amorphous HfO2 surface with OH at an areal density of 6.7 nm⁻², surface O atom (bonded to 2 Hf, and to B of the adsorbate; 1.8 Å below the adsorbate-free surface's top heavy atom) beside intact adsorbed BF3, adsorbed at an areal density of 0.84/nm²
functional: PBEsol ΔSCF on r2SCAN+rVV10 geometries
remark: its lab check passed, but had no case like this; one small patch, and a learned potential made the glass; a bond of the surface opens
O 1s BE (vs. E_vac of the adsorbate-free surface, one-point calibration to experiment): 535.68 eV
ΔBE(O 1s) vs. the substrate peak: 1.17 eV

CH3-terminated amorphous SiO2 (4.1 Si-CH3 nm⁻²), O atom (in O2; bonded to O, and to C of the surface) of reacted O2 (turned into CH3O2 (with CH3 from the slab, on Si)), adsorbed at an areal density of 0.69/nm²
functional: PBEsol ΔSCF on r2SCAN+rVV10 geometries
remark: its lab check passed, but had no case like this; one small patch, and a learned potential made the glass; other products may be lower; less sure, as electrons probably drifted into a level that the hole pulls down
O 1s BE (vs. E_vac of the adsorbate-free surface, one-point calibration to experiment): 539.27 eV
ΔBE(O 1s) vs. the substrate peak: 1.96 eV

fluorinated wurtzite ZnO(10-10), with 11.9 F per nm², surface O atom (bonded to 2 Zn, and to Mo of the adsorbate; 1.7 Å below the adsorbate-free surface's top heavy atom) beside reacted MoO2Cl2 (split into ClMoO2 (on F, O and Zn) and Cl (on Zn)), adsorbed at an areal density of 0.75/nm²
functional: HSE06 ΔSCF on r2SCAN+rVV10 geometries
remark: its lab check passed, but had no case like this; the surface is metastable, as it has a lower form; other products may be lower
O 1s BE (vs. E_vac of the adsorbate-free surface, one-point calibration to experiment): 538.12 eV
ΔBE(O 1s) vs. the substrate peak: 0.88 eV

bare Ru(0001), O atom (bonded to H and C) of intact adsorbed acetic acid, coverage 0.99 per nm²
functional: PBEsol ΔSCF on r2SCAN+rVV10 geometries
Fermi-referenced O 1s XPS binding energy calibrated to a single measured peak: 533.06 eV

hydroxylated alpha-phase Al2O3 (0001) with 15.3 × 10¹⁴ bridging OH groups per cm², surface O atom (bonded to H and 2 Al, and to Al of the adsorbate; level with the adsorbate-free surface's top heavy atom; one of 2 alike) beside the adsorbed product of the step O-AlCl2* + H2O → O-AlCl(OH)* + HCl (earlier: AlCl3 monomer binds at O-H and loses Cl as HCl), adsorbed at an areal density of 0.73/nm²
functional: HSE06 ΔSCF on r2SCAN+rVV10 geometries
remark: its lab check passed, but had no case like this; the product may have lower forms
O 1s BE (vs. E_vac of the adsorbate-free surface, one-point calibration to experiment): 536.50 eV
ΔBE(O 1s) vs. the substrate peak: 2.35 eV

pristine Cu(111), O atom (in O3Ru; bonded to Ru, and to 3 Cu of the surface; one of 2 alike) of the adsorbed product of the step RuO4 → RuO3* + O*, adsorbed at an areal density of 1.14/nm²
functional: RPBE ΔSCF on r2SCAN+rVV10 geometries
remark: its lab check passed, but had no case like this; the product may have lower forms
Fermi-referenced O 1s XPS binding energy calibrated to a single measured peak: 529.85 eV